Simulation summary

DFT-PBEsol predicts that the (001) surface of RuPd2NiGe2 (space group P42/nmc) (12.7 Å film) has a workfunction of 4.78 eV.